When the reaction RhCl3* + H* → RhCl2* + HCl* on Rh(111) is calculated with r2SCAN+rVV10//rev-vdW-DF2 (remark: this method puts whole depositions too far uphill; the slab's lower magnetic state isn't used), the Δ_rE for separately adsorbed species is 1.31 eV.
When the second intermediate in the aqueous cleavage of the Si-N bond of Si(NH2)3-N(CH3)SiH3 (a cluster model of SiCN) by acid hydrolysis with H3O⁺ (3 further explicit waters, etchant at 1 mol/L, associative path; at this point: adduct) is calculated with B3LYP-D4/C-PCM, the length of the Si–N bond to the leaving group is 1.758 angstrom, the d(Si–O) of the new bond is 1.809 angstrom and the entering group–reaction centre–leaving group bond angle is 96 °.
When the gas-phase reaction Hf(NMe2)3(iPr-amd) → Hf(NMe2)3 + iPr-amd (iPr-amd: N,N'-diisopropylacetamidinato) is calculated with a collision-limit estimate on ωB97M(2)//PBE0-D3(BJ) (remark: not checked against measurements), the upper-limit estimate of log10(k_∞ / s⁻¹) at T = 200 °C is -32.8, the upper-limit estimate of log10(k_∞ / s⁻¹) at T = 300 °C is -23.3 and the upper-limit estimate of log10(k_∞ / s⁻¹) at T = 400 °C is -16.7.
We ran r2SCAN+rVV10 on wurtzite-type ZnO with magnesium substituted on 50% of the cation sites ((0001)-oriented film at +1% biaxial strain, single Zn24Mg24O48 special quasirandom structure, monodomain) (remark: this method missed its lab check) and found that its effective thin-film piezoelectric coefficient d33,f (substrate-clamped, along the surface normal) is 11.39 pm/V.
When dissociative electron ionisation of an isolated TiF3(OH) molecule giving neutral TiF2(OH), F⁺ and 2 outgoing electrons is calculated with CCSD(T)//ωB97X-D3(BJ) (remark: not checked against measurements), the reaction threshold energy from thermochemistry at 0 K is 23.10 eV.
We ran r2SCAN+rVV10 on a surface Ir atom (bonded to 9 Ir, and to 2 C of the adsorbate; 1.0 Å below the adsorbate-free surface's top heavy atom) beside intact adsorbed pyrrole on Ir(111) with one fcc-bound O atom per four top-layer Ir atoms (2×2 periodicity) (coverage 0.98 × 10¹⁴ cm⁻²) (remark: a bond of the surface opens) and found that its length of the shortest iridium–iridium bond is 2.69 angstrom, its longest Ir-Ir bond distance is 2.88 angstrom, its min. Ir-C bond length (C in adsorbate) is 2.16 angstrom and its max. Ir-C bond length (substrate-adsorbate) is 2.23 angstrom.
We ran HSE06 hybrid DFT on O-site N next to a Zn interstitial in ZnO (charge +2, spin 1/2, about C1 symmetry, nucleus: Zn with 3 O at 1.88 to 2.04 Å, 1 N at 2.04 Å and 1 Zn at 2.51 Å, 2.04 Å from the atom with the most spin) (remark: the isotropic part lacks core polarization) and found that its ⁶⁷Zn principal hyperfine coupling constant (smallest in magnitude) is -11.8 MHz, its intermediate-magnitude principal value of the ⁶⁷Zn hyperfine tensor is -17.2 MHz and its ⁶⁷Zn principal hyperfine coupling constant (largest in magnitude) is -19.2 MHz.
We ran rev-vdW-DF2 on adsorbed Al(Me-amd)(C2H5)2 on NiAl(110) with Al/Ni termination (Me-amd: N,N'-dimethylacetamidinate) and found that its change in zero-point energy upon adsorption is 0.07 eV, its sum of net atomic Bader charges over the adsorbate is -0.34 e, its work function change upon adsorption at one adsorbate per 1.64 nm² is -0.76 eV and its ω_max of the adsorbate (harmonic) is 3083 1/cm.
When an indium–phosphorus divacancy in InP (charge +1, spin 1/2, about Cs symmetry, nucleus: In with 4 P at 2.56 Å, 4.8 Å from the atom with the most spin) is calculated with DD-PBE0 on HSE06 geometries, the spin-up minus spin-down electron count in the atom's Voronoi cell is -0.001 electrons.
When Ti2AlC MAX phase [P63/mmc] (r2SCAN structure) is calculated with HSE06 hybrid DFT, the Fermi velocity averaged over the Fermi surface is 6.55 ×10⁵ m/s.
When an O atom (bonded to 2 In and 2 Zn; 3.21 Å from the defect) at an O vacancy (charge 0; the missing O was bonded to 1 In, 1 Ga and 1 Zn; nearest metals Ga at 1.6 Å, In at 1.8 Å, Zn at 1.9 Å, Zn at 3.1 Å and Zn at 3.1 Å) in amorphous InGaZnO4 with a low mass density of 5.53 g cm⁻³ is calculated with HSE06 on r2SCAN geometries (remark: such values missed their lab check; a learned potential made the glass; includes a lasting rearrangement of the glass; the sign means little, as η is near 1), the ¹⁷O C_Q is 1.89 MHz.
When a freestanding 1.75 nm (110) film of Au [Fm-3m] (12-atomic-layer film with current flowing along [001] at 300 K) is calculated with RPBE on rescaled r2SCAN geometries (remark: not checked against measurements), the conductance per unit width in the ballistic limit (Fermi energy shifted by -0.2 eV) is 15.9 G₀/nm, the conductance per unit width in the ballistic limit (Fermi energy shifted by -0.1 eV) is 16.0 G₀/nm, the conductance per unit width in the ballistic limit (Fermi energy shifted by +0.1 eV) is 16.5 G₀/nm and the conductance per unit width in the ballistic limit (Fermi energy shifted by +0.2 eV) is 16.7 G₀/nm.
We ran DFT (PBEsol) on anatase TiO2 with 3 Si for Ti in 8 formula units (one quasi-random cell, stress-free, space group P2, the ideal anatase cell's axes a ≤ b, single domain at 0 K and fixed strain) (remark: the same calculation in r2SCAN+rVV10 missed its lab check) and found that its effective dielectric constant along the b axis over a ±1 MV/cm field range is 27.7, its P_ind along b at 1 MV/cm is 2.37 μC/cm² and its energy stored per unit volume in a 1 MV/cm field parallel to b is 1.18 J/cm³.
When the gas-phase dissociative ionization e⁻ + MoOCl(OtBu) → MoO(OtBu) + Cl⁺ + 2 e⁻ is calculated with B2GP-PLYP-D3(BJ)//ωB97X-D3(BJ) (remark: not checked against measurements), the reaction threshold energy from thermochemistry at 0 K is 17.27 eV.
When an O atom (bonded to 2 Ga and 1 Zn; 3.81 Å from the defect) at interstitial H (charge -1; as H on metal; nearest metals Ga at 1.5 Å, Zn at 1.7 Å, Ga at 2.9 Å, Ga at 3.3 Å and Ga at 3.4 Å) in amorphous indium gallium zinc oxide with an atomic ratio of In:Ga:Zn = 1:4:1 is calculated with r2SCAN meta-GGA (remark: such values missed their lab check; a learned potential made the glass; usually not the lowest form at this charge), the ¹⁷O C_Q is 5.06 MHz and the asymmetry parameter η of the electric field gradient tensor is 0.54.
When the gas-phase reaction CuCl + CH3OH → Cu(CH3O) + HCl is calculated with collision-limit rate theory on ωB97M-V//ωB97X-D3(BJ) (remark: this method missed its lab check on rates; no saddle was found, and the real rate may be far lower; the pair may be trapped as a complex), the log10 k_∞ at 100 °C (upper limit, k_∞ in cm³ molecule⁻¹ s⁻¹) is -27.8, the log10 k_∞ at 200 °C (upper limit, k_∞ in cm³ molecule⁻¹ s⁻¹) is -23.9, the log10 k_∞ at 300 °C (upper limit, k_∞ in cm³ molecule⁻¹ s⁻¹) is -21.3 and the log10 k_∞ at 400 °C (upper limit, k_∞ in cm³ molecule⁻¹ s⁻¹) is -19.5.
When the asymmetric 68° grain boundary (6 1 -13)/(-6 5 -7) in D022 Al3Ti is calculated with r2SCAN meta-GGA, the excess volume per unit area is 0.34 angstrom, the nearest-neighbour Al–Al spacing (minimum) is 2.46 angstrom, the shortest aluminum-titanium distance is 2.57 angstrom and the nearest-neighbour Ti–Ti spacing (minimum) is 2.85 angstrom.
We ran r2SCAN+rVV10 on O2 adsorbed on Ge(100)-(2×1), with one Cl on each dimer atom (coverage 0.78 per nm², reacted: 2 of its O on 1 Ge, inserted into a surface bond, and in the surface 1 Ge-Ge bond opened) (remark: not checked against measurements; other products may be lower) and found that its adsorption energy with surface reaction, referenced to the gas-phase molecule (exothermic negative) is -1.21 eV.
We ran DFT (PBEsol) on the fcc Cu(111) / C40 NbSi2(0001) junction (listed from the bottom up, matched at 4:1 surface cells, strained by up to 2.7%, each crystal's close-packed rows turned from the last one's by 28°) (remark: the same calculation in r2SCAN missed its lab check; an idealized interface) and found that its work of adhesion between bottom Cu and top NbSi2 is 3.48 J m-2.
We ran harmonic transition-state theory on optB88-vdW//rev-vdW-DF2 on the decomposition of surface-bound (CH3)3CNH2 to surface-bound (CH3)3CNH and hydrogen adatom on Mo(321) (remark: the same calculation in rev-vdW-DF2 missed its lab check on barriers) and found that its log10 k_f(200 °C) in s⁻¹ is 7.4, its log10 k_f(300 °C) in s⁻¹ is 8.4, its log10 k_f(400 °C) in s⁻¹ is 9.2, its log10 of the reverse rate constant in s⁻¹ at 300 °C, per site at unit coverages is -3.9 and its log₁₀ of the surface reaction probability per collision from the gas phase at 300 °C is 0.0.
When the removal of one surface atom as W(g) on clean W(110) surface after uptake of 4.7 F atoms/nm² (0.85 nm² surface cell) is calculated with rev-vdW-DF2//r2SCAN+rVV10 (remark: not checked against measurements; an upper bound), the ΔE_rem (minimum over sites found, any ligands supplied by the surface) is 8.99 eV.
When an inhibitor layer of 1,3-dimethylimidazol-2-ylidene (bound by IMe → IMe*) on amorphous Al2O3 with 7.2 OH per nm² (1.11 nm² cell) is calculated with rev-vdW-DF2//r2SCAN+rVV10 (remark: r2SCAN+rVV10 missed its lab check on layers' densities and losses; one more molecule would fit; one patch of a glass that a learned potential made; the slab has a lower form), the differential adsorption reaction energy per molecule, 0 → 0.9 molecules/nm² (negative = exothermic) is -1.80 eV and the differential adsorption reaction energy per molecule, 0.9 → 1.8 molecules/nm² (negative = exothermic) is -0.63 eV.
When non-polar orthorhombic (Pbcn) Hf0.5Zr0.5O2 with Ce on 6.25% of the cation sites (clamped to the polar phase's (001) plane at -3% biaxial strain, in its own lowest orientation, one quasi-random Hf15Zr15Ce2O64 cell) is calculated with r2SCAN+rVV10 (remark: not checked against measurements), the computed band gap (counting any defect levels) is 2.5 eV.
When the step in which adsorbed CCH2CH2CCCH2CHC and adsorbed O react to give adsorbed CCH2CH2CCCHCHC and adsorbed OH on Ru(0001) is calculated with r2SCAN+rVV10//rev-vdW-DF2 (remark: not checked against measurements), the Δ_rE for separately adsorbed species is 0.59 eV.
We ran ωB97X-D3(BJ) on gaseous HfOI⁺ (singlet, cation of: iodooxohafnium) and found that its harmonic vibrational frequency of mode 1 of 3 (ascending order) is 163 1/cm, its harmonic vibrational frequency of mode 2 of 3 (ascending order) is 255 1/cm and its harmonic vibrational frequency of mode 3 of 3 (ascending order) is 1034 1/cm.
We ran PBEsol ΔSCF on r2SCAN+rVV10 geometries on a Si atom (bonded to 2 C and 2 Cl) of intact adsorbed SiMe2Cl2 on RuAl(110) (clean surface) (coverage 1.00 × 10¹⁴ cm⁻²) (remark: not checked against measurements; at best metastable, as a reacted form is lower) and found that its core-level Si 2p3/2 binding-energy shift (relative to Si bonded to 2 C and 2 Cl in gaseous SiMe2Cl2, after adding the adsorbate-free surface's work function) is -1.00 eV.
We ran PBE0-D3(BJ) on the gas-phase reaction BCl2(NHiPr) → BCl2(NH2) + propene (remark: not checked against measurements) and found that its one-step activation enthalpy at 298 K is 317.9 kJ mol⁻¹ and its ΔS‡ (298 K, 1 bar), one step is 13 J/(mol K).
We ran scalar-relativistic MP2 on an isolated Ca⁰–Ag⁰ atom pair (lowest electronic state found, unrestricted calculation) (remark: unlike r2SCAN's) and found that its net unpaired electron count at an internuclear distance of 0.6 Å is 1.
When CH3NC(CH3)(O)NCH3 adsorbed on Cu(111) is calculated with RPBE//rev-vdW-DF2 (remark: the same calculation in rev-vdW-DF2 missed its lab check), the formation energy referenced to gas-phase CH4, NH3, H2O and H2 is 8.26 eV.
When dissociative electron ionisation of an isolated CH3CCl3 molecule giving neutral CCl3CH2, H⁺ and 2 outgoing electrons (parent molecule: 1,1,1-trichloroethane) is calculated with B2GP-PLYP-D3(BJ)//ωB97X-D3(BJ) (remark: this method's mean absolute error is over its lab check's limit), the reaction threshold energy from thermochemistry at 0 K is 17.88 eV.
When the reaction Si-N + HF → Si-F + H-N of one molecule with one Si-N bond in Si28B24N54C8H10 model of amorphous SiBCN with 8 at.% hydrogen (minimum over the sampled bonds of this type) is calculated with r2SCAN on r2SCAN+rVV10 geometries (remark: the same calculation in r2SCAN+rVV10 missed its lab check on reaction energies; the glass is a bond-switching model; this glass's gap and easiest reactions may be those of defects), the energy change on reaction, starting from the free gas and the gas-free glass (negative when favoured) is -2.90 eV.
When the aqueous half-reaction [MoO2Cl(OH)(H2O)2] + e⁻ ⇌ [MoOCl(OH)3(H2O)]⁻ is calculated with PBE0-D3(BJ)/SMD//B3LYP-D4 with 12 explicit outer waters (remark: the method's mean absolute error on like measurements is 0.19 V), the standard-state reduction potential referenced to SHE is 0.01 V.